DFT results

Formula & Case & Functional & Remark & Quadrupole coupling C_Q of ¹⁷O [MHz] \\
\hline
amorphous multicomponent oxide with In, Ga and Zn cations in a mole ratio of 2:3:1 & O atom (bonded to 3 In and 1 Zn; to 2 In and 1 Zn without the defect; 3.98 Å from the defect) at interstitial H (charge +1; as a hydroxyl; nearest metals Ga at 2.4 Å, In at 2.5 Å, Ga at 2.5 Å, Ga at 2.8 Å and Ga at 3.0 Å) & HSE06 on r2SCAN geometries & such values missed their lab check; a learned potential made the glass; includes a lasting rearrangement of the glass & -2.35 \\
a-GaZnO (Ga:Zn = 1:1) & O atom (bonded to 2 Ga and 1 Zn; 2.75 Å from the defect) at interstitial H (charge +1; as a hydroxyl; nearest metals Zn at 2.3 Å, Ga at 2.6 Å, Ga at 2.6 Å, Zn at 2.6 Å and Zn at 2.7 Å) & HSE06 on r2SCAN geometries & such values missed their lab check; a learned potential made the glass & 3.99 \\
a-InZnO (In:Zn = 2:1) & O atom (bonded to 3 In and 1 Zn; 2.84 Å from the defect) at interstitial H (charge -1; as H on metal; nearest metals Zn at 1.6 Å, Zn at 1.8 Å, Zn at 2.9 Å, In at 2.9 Å and In at 3.1 Å) & LAK on r2SCAN geometries & such values missed their lab check; a learned potential made the glass; usually not the lowest form at this charge & -3.08 \\
a-InZnO (In:Zn = 5:1) & O atom (bonded to 4 In at 2.12 to 2.26 Å), defect-free, quenched sample 4 & LAK on r2SCAN geometries & such values missed their lab check; a learned potential made the glass & 1.90 \\
amorphous In-Ga-Zn oxide (In:Ga:Zn = 1:2:1) & O atom (bonded to 2 Ga and 1 Zn at 1.83 to 1.94 Å), defect-free, quenched sample 8 & r2SCAN with semicore states & such values missed their lab check; a learned potential made the glass & 5.28 \\
amorphous multicomponent oxide with In, Ga and Zn cations in a mole ratio of 2:1:3 & O atom (bonded to 2 In and 1 Zn; to 2 In and 2 Zn without the defect; 3.10 Å from the defect) at interstitial H (charge +1; as a hydroxyl; nearest metals Zn at 2.5 Å, Zn at 2.5 Å, Zn at 2.6 Å, In at 2.7 Å and In at 3.2 Å) & LAK on r2SCAN geometries & such values missed their lab check; a learned potential made the glass; includes a lasting rearrangement of the glass & -3.69 \\
amorphous Ga-Zn oxide (Ga:Zn = 2:1) & O atom (bonded to 3 Ga; 3.97 Å from the defect) at an O vacancy (charge 0; the missing O was bonded to 2 Ga and 2 Zn; nearest metals Zn at 1.6 Å, Zn at 1.6 Å, Ga at 1.9 Å, Ga at 2.5 Å and Ga at 3.5 Å) & LAK on r2SCAN geometries & such values missed their lab check; a learned potential made the glass & 4.99 \\
amorphous Ga-Zn oxide (Ga:Zn = 1:2) & O atom (bonded to 2 Ga and 2 Zn; 3.93 Å from the defect) at an O vacancy (charge 0; the missing O was bonded to 1 Ga and 2 Zn; nearest metals Zn at 1.3 Å, Ga at 1.6 Å, Zn at 1.7 Å, Zn at 3.4 Å and Ga at 3.5 Å) & LAK on r2SCAN geometries & such values missed their lab check; a learned potential made the glass & -3.84 \\